- GeO$_{2}$ model cluster Ge(OH)$_{3}$-OGe(OH)$_{3}$ at the first transition state of its germanium–oxygen bond cleavage by H$_{3}$PO$_{4}$ in aqueous medium, 1 further explicit water, etchant at 1 mol/L, associative path; at this point: Ge-O forms and H transfer: B3LYP-D4/C-PCM internuclear distance of the scissile Ge–O bond to the leaving group 1.811 Å, unsigned wavenumber of the imaginary mode 266 1/cm, incipient Ge–O bond length 2.134 Å, attack angle relative to the bond to the leaving group 85 °
- solvated second intermediate (INT2) in H$_{3}$O⁺-assisted HF cleavage of the Ge-O bond of cluster Ge(OH)-OGeOH (GeO model) in aqueous solution, 3 further explicit waters, etchant at 1 mol/L, its parts already together, associative path; at this point: adduct: B3LYP-D4/C-PCM internuclear distance of the scissile Ge–O bond to the leaving group 1.890 Å, interatomic distance between Ge and F in the new bond 1.901 Å, ∠(new bond, bond to LG) 94 °
- first intermediate (IM1) of the aqueous Ge(OH)$_{3}$-OGe(OH)$_{3}$ + H$_{3}$PO$_{4}$ reaction (Ge–O cleavage, GeO$_{2}$ cluster model), 2 further explicit waters, etchant at 1 mol/L, associative path; at this point: adduct: B3LYP-D4/C-PCM internuclear distance of the scissile Ge–O bond to the leaving group 1.809 Å
- second transition state in the aqueous cleavage of the Ge-O bond of GeF3-OSiH3 (a cluster model of SiGe's oxide) by acid hydrolysis with H3O⁺, 3 further explicit waters, etchant at 1 mol/L, associative path; at this point: Ge-O forms: B3LYP-D4/C-PCM internuclear distance of the scissile Ge–O bond to the leaving group 1.761 Å, unsigned wavenumber of the imaginary mode 45 1/cm, incipient Ge–O bond length 3.162 Å, attack angle relative to the bond to the leaving group 71 °
- first transition state in the aqueous cleavage of the Ge-O bond of Ge(GeH3)(OH)2-OGeH3 (a cluster model of germanium's native oxide) by water, 3 further explicit waters, in pure water, associative path; at this point: Ge-O forms and 2 H transfers: B3LYP-D4/C-PCM internuclear distance of the scissile Ge–O bond to the leaving group 1.880 Å, unsigned wavenumber of the imaginary mode 640 1/cm, incipient Ge–O bond length 1.991 Å, attack angle relative to the bond to the leaving group 88 °
- sixth transition state in the aqueous cleavage of the Ge-O bond of Ge(OH)3-OGe(OH)3 (a cluster model of GeO2) by oxalic acid, 3 further explicit waters, etchant at 1 mol/L, associative path; at this point: Ge-O breaks: B3LYP-D4/C-PCM (remark: the vibrations don't confirm a saddle) internuclear distance of the scissile Ge–O bond to the leaving group 3.104 Å, unsigned wavenumber of the imaginary mode 30 1/cm
- first transition state in the aqueous cleavage of the Ge-O bond of Ge(GeH3)2(OH)-OGeH3 (a cluster model of germanium's native oxide) by HF, 3 further explicit waters, etchant at 1 mol/L, associative path; at this point: Ge-F forms and H transfer: B3LYP-D4/C-PCM internuclear distance of the scissile Ge–O bond to the leaving group 1.884 Å, unsigned wavenumber of the imaginary mode 552 1/cm, incipient Ge–F bond length 2.203 Å, attack angle relative to the bond to the leaving group 84 °
- the fourth transition state in the aqueous cleavage of the Ge-O bond of GeF3-OSi(OH)3 (a cluster model of a silicate of Ge) by OH⁻, 3 further explicit waters, etchant at 1 mol/L, associative path; at this point: 2 H transfers: B3LYP-D4/C-PCM internuclear distance of the scissile Ge–O bond to the leaving group 1.877 Å, unsigned wavenumber of the imaginary mode 608 1/cm